With DFT (r2SCAN), we obtain for CsBiO2 [C2/c] a crystal density of 6.32 g cm⁻³, an energy relative to the most stable decomposition products of -16 meV per atom and an atomization energy per atom of 3.62 eV/atom.
Calculations on Tl2SnSb2S6 [P-3, no. 147] with r²SCAN+rVV10 yield a crystal density of 5.42 g cm⁻³, an energy relative to the most stable decomposition products of 19 meV per atom and an atomization energy per atom of 3.33 eV/atom.
Calculations on CsGaS2-mC16 [C2/c] with DFT (r2SCAN) yield a crystal density of 3.51 g cm⁻³, an energy relative to the most stable decomposition products of 12 meV per atom and an atomization energy per atom of 3.61 eV/atom.
With DFT (r2SCAN), we obtain for ScZnAl2 [P4/mmm, no. 123] a crystal density of 4.07 g cm⁻³, an energy relative to the most stable decomposition products of 3 meV per atom, an atomization energy per atom of 3.62 eV/atom and an electronic DOS g(EF) of 0.29 per eV per atom.
Calculations on Nd2Rh3Al9 [Cmcm, no. 63] with DFT (r2SCAN) yield a crystal density of 5.84 g cm⁻³, an energy relative to the most stable decomposition products of -76 meV per atom and an electronic DOS g(EF) of 0.36 per eV per atom.
Calculations on arsenopyrite-type RuSbTe [P21/c] with r²SCAN+rVV10 yield a crystal density of 8.80 g cm⁻³, an energy relative to the most stable decomposition products of 16 meV per atom and an atomization energy per atom of 4.37 eV/atom. In the lab, it shows a density of 8.87 g/cm³ (arsenopyrite type, 298 K, X-ray density).
Calculations on Mg2PbBi2 [P-3m1, no. 164] with optB86b-vdW yield a crystal density of 7.19 g cm⁻³ and an energy relative to the most stable decomposition products of 6 meV per atom.
Calculations on Y2Os3B5 [C2, no. 5] with DFT (r2SCAN) yield a crystal density of 9.74 g cm⁻³, an energy relative to the most stable decomposition products of 21 meV per atom, an atomization energy per atom of 6.93 eV/atom and an electronic DOS g(EF) of 0.29 per eV per atom.
Calculations on Ca2BiO4 [Pbam, no. 55] with DFT (r2SCAN) yield a crystal density of 5.86 g cm⁻³, an energy relative to the most stable decomposition products of 42 meV per atom, an atomization energy per atom of 4.87 eV/atom and an electronic DOS g(EF) of 0.31 per eV per atom.
Calculations on Y5Re2O12 [C2/m, no. 12] with DFT (r2SCAN) yield a crystal density of 6.74 g cm⁻³, an energy relative to the most stable decomposition products of -15 meV per atom and an atomization energy per atom of 6.86 eV/atom.
Calculations on Ca3Ti2O7 [Cmc2_1, no. 36] with r²SCAN+rVV10 yield a crystal density of 3.84 g cm⁻³, an energy relative to the most stable decomposition products of 12 meV per atom and an atomization energy per atom of 6.50 eV/atom. When it is measured, the density is 3.75 g/cm³ (annealed at 1200 C).
With r²SCAN+rVV10, we obtain for Zr4N [Cmce, no. 64] a crystal density of 6.49 g cm⁻³, an energy relative to the most stable decomposition products of 2 meV per atom, an atomization energy per atom of 6.58 eV/atom and an electronic DOS g(EF) of 0.56 per eV per atom.
With DFT (r2SCAN), we obtain for Th5Sc3 [P4/mmm, no. 123] a crystal density of 9.07 g cm⁻³, an energy relative to the most stable decomposition products of 50 meV per atom, an atomization energy per atom of 5.17 eV/atom and an electronic DOS g(EF) of 1.28 per eV per atom.
With DFT (LDA), we obtain for Y5N4 [P-3m1] a crystal density of 5.78 g cm⁻³, an energy relative to the most stable decomposition products of 21 meV per atom and an electronic DOS g(EF) of 0.44 per eV per atom.
Calculations on Sr4Te3 [Pm-3m, no. 221] with DFT (r2SCAN) yield a crystal density of 4.13 g cm⁻³ and an energy relative to the most stable decomposition products of 89 meV per atom.
With DFT (r2SCAN), we obtain for tetragonal double perovskite Sr2CdWO6 [I4/m, no. 87] a crystal density of 6.91 g cm⁻³, an energy relative to the most stable decomposition products of 17 meV per atom and an atomization energy per atom of 5.57 eV/atom.
Calculations on Ta6O [C2/m, no. 12] with DFT (r2SCAN) yield a crystal density of 16.06 g cm⁻³, an energy relative to the most stable decomposition products of 9 meV per atom, an atomization energy per atom of 7.85 eV/atom and an electronic DOS g(EF) of 0.52 per eV per atom.
With r²SCAN+rVV10, we obtain for Y2Ge [P-62m] a crystal density of 5.42 g cm⁻³, an energy relative to the most stable decomposition products of 38 meV per atom, an atomization energy per atom of 5.05 eV/atom and an electronic DOS g(EF) of 0.32 per eV per atom.
With DFT (r2SCAN), we obtain for Zr3TaCo8 [R3m] a crystal density of 9.38 g cm⁻³, an energy relative to the most stable decomposition products of 66 meV per atom, an atomization energy per atom of 5.40 eV/atom and an electronic DOS g(EF) of 0.73 per eV per atom.
Calculations on HfNb5C6 [C2/m, no. 12] with DFT (r2SCAN) yield a crystal density of 8.66 g cm⁻³, an energy relative to the most stable decomposition products of 4 meV per atom, an atomization energy per atom of 7.74 eV/atom and an electronic DOS g(EF) of 0.33 per eV per atom.
Calculations on Dy5Mg2 [I4/mmm, no. 139] with DFT-PBEsol yield a crystal density of 7.38 g cm⁻³, an energy relative to the most stable decomposition products of 25 meV per atom and an electronic DOS g(EF) of 1.41 per eV per atom.
With r²SCAN+rVV10, we obtain for MgZn2Te3 [Imm2, no. 44] a crystal density of 4.99 g cm⁻³, an energy relative to the most stable decomposition products of 15 meV per atom and an atomization energy per atom of 2.80 eV/atom.
With DFT (r2SCAN), we obtain for TaNb12In3 [Fm-3, no. 202] a crystal density of 9.16 g cm⁻³, an energy relative to the most stable decomposition products of -8 meV per atom, an atomization energy per atom of 5.85 eV/atom and an electronic DOS g(EF) of 1.10 per eV per atom.
Calculations on VSeCl [I-4m2, no. 119] with DFT (r2SCAN) yield a crystal density of 4.19 g cm⁻³, an energy relative to the most stable decomposition products of 31 meV per atom and an atomization energy per atom of 4.11 eV/atom.
Calculations on Sc4TiN4 [I4/m] with DFT (r2SCAN) yield a crystal density of 4.26 g cm⁻³, an energy relative to the most stable decomposition products of 69 meV per atom, an atomization energy per atom of 6.32 eV/atom and an electronic DOS g(EF) of 0.34 per eV per atom.
Calculations on PdAsSe [P2_13, no. 198] with r²SCAN+rVV10 yield a crystal density of 7.56 g cm⁻³, an energy relative to the most stable decomposition products of -55 meV per atom, an atomization energy per atom of 3.80 eV/atom and an electronic DOS g(EF) of 0.51 per eV per atom. Experiment gives PdAsSe (kalungaite, Pa-3) a density of 7.59 g/cm³ (calculated from X-ray cell, natural mineral).
With DFT (r2SCAN), we obtain for Zn2SnO4 [P4_122, no. 91] a crystal density of 6.42 g cm⁻³, an energy relative to the most stable decomposition products of 8 meV per atom and an atomization energy per atom of 4.24 eV/atom. When Zn2SnO4 (spinel, Fd-3m) is measured, the density is 6.393 g/cm³ (X-ray density).
Calculations on Sc2HfSe4 [Cmmm] with r²SCAN+rVV10 yield a crystal density of 6.26 g cm⁻³, an energy relative to the most stable decomposition products of 21 meV per atom, an atomization energy per atom of 5.49 eV/atom and an electronic DOS g(EF) of 0.45 per eV per atom.
Calculations on Zr4Ni3Rh [Pmm2, no. 25] with DFT (r2SCAN) yield a crystal density of 7.86 g cm⁻³, an energy relative to the most stable decomposition products of 11 meV per atom, an atomization energy per atom of 5.80 eV/atom and an electronic DOS g(EF) of 0.68 per eV per atom.
With r²SCAN+rVV10, we obtain for Zn5Se4S [I-4] a crystal density of 5.14 g cm⁻³, an energy relative to the most stable decomposition products of 3 meV per atom and an atomization energy per atom of 3.07 eV/atom.
With DFT (r2SCAN), we obtain for Mn3Fe2 [R-3m, no. 166] a crystal density of 6.80 g cm⁻³, an energy relative to the most stable decomposition products of 157 meV per atom, an atomization energy per atom of 3.65 eV/atom and an electronic DOS g(EF) of 0.74 per eV per atom.
Calculations on TaNi4P2 [P4_2/mnm, no. 136] with r²SCAN+rVV10 yield a crystal density of 9.93 g cm⁻³, an energy relative to the most stable decomposition products of 0 meV per atom, an atomization energy per atom of 5.63 eV/atom and an electronic DOS g(EF) of 0.61 per eV per atom.